Simulation summary

BaCaSiS4 (P21/m, monoclinic) was studied in r2SCAN and r2SCAN+rVV10 (remark: has imaginary modes), where its ion-clamped dielectric constant equals 4.57, its refractive index equals 2.14, its Δn equals 0.024, its below-bandgap Fresnel reflectance equals 0.131, its electronic polarizability equals 22.2 Å³ per formula unit and its maximum polar LO phonon wavenumber equals 597 1/cm.
Within r2SCAN, LiCaN (Pnma, orthorhombic) (remark: without LO-TO splitting) is found to have a highest optical phonon frequency at Γ of 627 1/cm.
KZnAs (P63/mmc, hexagonal) (at T = 300 K) was studied in r2SCAN+rVV10, where its heat-carrier mean free path (median) equals 27 nm, its median group speed of heat-conducting phonon modes equals 2.6 km/s and its median lifetime of heat-carrying phonons equals 9.5 ps.
Within r2SCAN+U, ZnCo(PO4)(OH) (P-1, triclinic) (remark: without LO-TO splitting) is found to have a highest optical phonon frequency at Γ of 3591 1/cm.
Within r2SCAN + SOC, electrons in Cu2Al2Se3S (C2) is found to have a S at carrier concentration 1e+18 cm⁻³ and T = 300 K of -277 μV/K, a S at carrier concentration 1e+19 cm⁻³ and T = 300 K of -110 μV/K and a S at carrier concentration 1e+20 cm⁻³ and T = 300 K of -31 μV/K.
Within r2SCAN+U+rVV10, TiOCl (Pmmn, orthorhombic) is found to have a phonon free energy Fph(50 K) of 55 meV/atom, a phonon free energy Fph(100 K) of 53 meV/atom, a phonon free energy Fph(200 K) of 42 meV/atom, a phonon free energy Fph(298 K) of 23 meV/atom, a phonon free energy Fph(600 K) of -76 meV/atom and a phonon free energy Fph(1000 K) of -262 meV/atom.
Within r2SCAN, SrMgF4 (Cmc21, orthorhombic) (remark: signs depend on the cell's orientation) is found to have an ionic Pockels tensor component r42^ion of 1.92 pm/V, an ionic Pockels tensor component r13^ion of -0.55 pm/V, an ionic Pockels tensor component r33^ion of -0.43 pm/V, an ionic Pockels tensor component r51^ion of 0.18 pm/V and an ionic Pockels tensor component r23^ion of 0.18 pm/V.
Sc3Ni2Si3 (Cmcm, orthorhombic) was studied in r2SCAN (remark: without LO-TO splitting), where its highest optical phonon frequency at Γ equals 390 1/cm.
Within r2SCAN + SOC, n-type carriers in AgInS2 (R-3m, rhombohedral) (remark: The undoped crystal's own electrons and holes change the coefficient by 10 μV/K or more up to 10¹⁹ per cm³ at 600 K and up to 10²⁰ at 900 K, and the second set's often at heavier doping and lower temperature too. Those values hang on the gap, and on giving electrons and holes the same relaxation time. r2SCAN usually makes a gap too narrow. HSE06 gives these bands a gap of 0.90 eV) is found to have a S at carrier concentration 1e+18 cm⁻³ and T = 900 K of -14 μV/K, a S at carrier concentration 1e+19 cm⁻³ and T = 900 K of -64 μV/K, a S at carrier concentration 1e+20 cm⁻³ and T = 900 K of -185 μV/K and a S at carrier concentration 1e+21 cm⁻³ and T = 900 K of -62 μV/K.
SrIn2N2 (P63/mmc, hexagonal) was studied in r2SCAN, where its √⟨u²⟩ per Cartesian component for Sr at 0 K equals 0.038 Å, its √⟨u²⟩ per Cartesian component for In at 0 K equals 0.035 Å and its √⟨u²⟩ per Cartesian component for N at 0 K equals 0.056 Å.
Within r2SCAN + SOC, n-type carriers in BiScS3 (P21/m, monoclinic) (remark: The undoped crystal's own electrons and holes change the coefficient by 10 μV/K or more up to 10¹⁸ per cm³ at 900 K, and the second set's often at heavier doping and lower temperature too. Those values hang on the gap, and on giving electrons and holes the same relaxation time. r2SCAN usually makes a gap too narrow. HSE06 gives these bands a gap of 1.39 eV) is found to have a S at carrier concentration 1e+18 cm⁻³ and T = 600 K of -614 μV/K, a S at carrier concentration 1e+19 cm⁻³ and T = 600 K of -416 μV/K, a S at carrier concentration 1e+20 cm⁻³ and T = 600 K of -220 μV/K and a S at carrier concentration 1e+21 cm⁻³ and T = 600 K of -41 μV/K.
Ba2IrO5 (Pnma, orthorhombic) was studied in r2SCAN and HSE06, where its wavenumber ν̃ of the most intense IR line equals 598 1/cm, its intensity of the strongest IR band equals 1061 km/mol, its sum of IR intensities equals 7878 km/mol and its maximum polar LO phonon wavenumber equals 742 1/cm.
LiIn(IO3)4 (P-1, triclinic) was studied in r2SCAN+rVV10, where its E_hull equals 0.0 meV/atom, its cohesive energy per atom equals 3.23 eV per atom, its theoretical density equals 5.14 g cm⁻³ and its E_form (SOC) equals -0.758 eV per atom.
Holes in MgTa2O6 (P321) was studied in HSE06 + SOC, where its maximum PF/τ at 300 K equals 26 ×10¹⁰ W/(m K² s), its maximum PF/τ at 600 K equals 29 ×10¹⁰ W/(m K² s) and its maximum PF/τ at 900 K equals 26 ×10¹⁰ W/(m K² s).
NSe2 (P1) was studied in r2SCAN+rVV10 and r2SCAN (remark: signs depend on the cell's orientation), where its piezoelectric polarisation per unit strain, e21 equals 0.02 C/m2, its piezoelectric polarisation per unit strain, e22 equals 0.09 C/m2, its piezoelectric polarisation per unit strain, e23 equals 0.01 C/m2, its piezoelectric polarisation per unit strain, e24 equals 0.00 C/m2, its piezoelectric polarisation per unit strain, e25 equals 0.01 C/m2 and its piezoelectric polarisation per unit strain, e26 equals 0.01 C/m2.
Ca2TiO(PO4)2 (Cc, monoclinic) was studied in r2SCAN, where its αe equals 8.10 and its ⟨ħω_LO⟩ equals 62 meV.